DFT results

Within r²SCAN, Ba₃BSbO₃ (P6₃/mmc) is found to have a lowest zone-center optical phonon frequency (negative if imaginary) of 46.79 cm⁻¹, an average κL at 300 K of 1.859 W/m-K, a 300 K lattice thermal conductivity (LTC) transverse to the c axis of 1.926 W/m-K, a c-axis component of the lattice thermal conductivity tensor at 300 K of 1.726 W/m-K and an average lattice thermal conductivity of the isotopically pure crystal at 300 K of 1.880 W/m-K.